Simulation summary

pristine p(2×2)-reconstructed Ge(100) with buckled dimers, N atom (in C6H18HfN3; bonded to 2 C and Hf, and to Ge of the surface) of the adsorbed product of the step Hf(NMe2)3* → Hf(NMe2)2* + NMe2* (earlier: Hf(NMe2)4 dissociates at its bond to NMe2), θ = 0.78 nm⁻² by HSE06 ΔSCF on r2SCAN+rVV10 geometries (remark: not checked against measurements; the product may have lower forms) => N 1s XPS chemical shift vs. N bonded to 2 C and one Hf in gaseous tetrakis(dimethylamido)hafnium 1.31 eV
hexagonal BN, Be–C defect pair (BeB–CB), at the measured lattice, charge 0, Cs symmetry, local vibrational mode: the only one by RPBE (remark: may lie within the host's longitudinal optical band) => ν_harm 1556 1/cm
tetragonal Pt₂Si (I4/mmm), cleavage on the (110) plane, cleaved between atomic layers 1.39 Å apart, one surface Pt-terminated and the other Si-terminated by r2SCAN => rigid decohesion energy at an opening of 1.05 Å 2.592 J/m^2, rigid decohesion energy at an opening of 1.4 Å 3.184 J/m^2, rigid decohesion energy at an opening of 1.9 Å 3.694 J/m^2, rigid decohesion energy at an opening of 2.6 Å 4.069 J/m^2, rigid decohesion energy at an opening of 3.6 Å 4.285 J/m^2, ideal work of separation (rigid, fully separated) 4.365 J/m^2
monoclinic HfO₂ (P2₁/c), N–vacancy defect pair (NO–VO), O sites: CN = 4 to Hf, d_avg = 2.20 Å, and CN = 3 to Hf, d_avg = 2.08 Å, M = 1 μB (q = +2), 0 μB (q = +1), metastable at q = +2 by HSE06 + one-dimensional multiphonon theory (remark: one charge is never the lowest (negative U); the host also self-traps holes; such values missed their lab check badly, and real capture can be far faster) => direct non-radiative multiphonon capture cross-section for holes at room temperature, defect initially in charge state +1 6.6e-18 cm², direct non-radiative multiphonon capture cross-section for holes at 150 K, defect initially in charge state +1 8.9e-19 cm², direct non-radiative multiphonon capture cross-section for holes at 450 K, defect initially in charge state +1 1.6e-17 cm², hole capture coefficient Cp at room temperature by direct multiphonon capture, initial charge state +1 4.3e-11 cm³/s, activation energy of the hole capture cross section near 300 K for charge state +1 0.06 eV
H loss from SiH₂I₂* to give SiHI₂* and H* on the Si-terminated (10-12) facet of TaSi₂ already carrying 6.5 I adatoms per nm², 1.53 nm² of surface per periodic cell by optB88-vdW//rev-vdW-DF2 (remark: not checked against measurements; the surface itself rearranges; an adsorbed state may be short-lived; it may split as it lands; the layer rearranges into a higher form than its reference, and a lower one may exist; the search may have missed a lower arrangement of the layer) => reaction energy for separately adsorbed reactants and products 0.91 eV
HfZrO4 (Pc), Cr on Hf's site, net spin 1 μB at charge +1 and 2 μB at charge 0 by r2SCAN + one-dimensional multiphonon theory with HSE06 coupling (remark: the host also self-traps holes; from an extrapolated curve; such values missed their lab check badly, and real capture can be far faster) => direct non-radiative multiphonon capture cross-section for holes at room temperature, defect initially in charge state 0 3.2e-16 cm²
3C-SiC(001) (2×1), H-covered apart from the site, reaction C2H2(g) → C2H2* (addition to dangling bonds; one C atom bonds to the bare site) at a bare Si atom, neighbouring Si site occupied by H, cell area 1.52 nm² by transition-state theory on rev-vdW-DF2//r2SCAN+rVV10 (remark: r2SCAN+rVV10 missed its lab check on barriers) => log10 of the reaction rate per free site in s⁻¹ from the gas at 1 Torr and 1100 °C 4.1, log10 of the reaction rate per free site in s⁻¹ from the gas at 1 Torr and 1350 °C 4.1, log10 of the reaction rate per free site in s⁻¹ from the gas at 1 Torr and 1600 °C 4.2
a shorted capacitor of polar (Pca21) Hf0.5Zr0.5O2 (001) between W(110) electrodes, 8 cation planes thick, ordered alloy, bcc W strained to fit the film, abrupt single-domain model, polarization counted from cubic fluorite, with 1/6 O removed for each outermost cation at its top interface, at the bottom electrode by r2SCAN+rVV10 (remark: this method missed its lab check; includes any change in the interface's bonding) => change in electron Schottky barrier height on polarization reversal (P away from minus toward the electrode) -0.49 eV, λ_eff -0.037 angstrom